Computed values

According to rigid-ion Morse (force field), t-zirconia ([001]–[100] shear strain: +4.5%) (remark: doubtful: this method may have relaxed the cell to another structure than the given one) has a lowest zone-center optical phonon frequency (negative if imaginary) of 177.3 cm⁻¹.

According to MACE-MPA-0 (machine-learned potential), TiNb2N3 (I4/mmm) has a lowest zone-center optical phonon frequency (negative if imaginary) of 48.25 cm⁻¹.

At the LDA level, tungsten disulfide (P6_3/mmc) (+2.4% isotropic strain within the (0001) plane) shows a lowest zone-center optical phonon frequency (negative if imaginary) of 29.29 cm⁻¹.

According to SevenNet-0 (machine-learned potential), LuLaSn6 (P4/mmm) has a lowest zone-center optical phonon frequency (negative if imaginary) of 12.39 cm⁻¹.

At the SevenNet-l3i5 (machine-learned potential) level, Bi2CS (Cm) (remark: doubtful: this method may have relaxed the cell to another structure than the given one) shows a lowest zone-center optical phonon frequency (negative if imaginary) of 67.42 cm⁻¹.

At the LDA level, ordered Ga0.5In0.5Sb (C2/m) shows a lowest zone-center optical phonon frequency (negative if imaginary) of 28.31 cm⁻¹.

At the GGA-PBEsol level, YSi3 (Pm-3m) (P = 10 GPa) shows a lowest zone-center optical phonon frequency (negative if imaginary) of -86.70 cm⁻¹.

At the MACE-MPA-0 (machine-learned potential) level, ordered Mg0.5Zn0.5WO4 (P2) shows a lowest zone-center optical phonon frequency (negative if imaginary) of 98.65 cm⁻¹.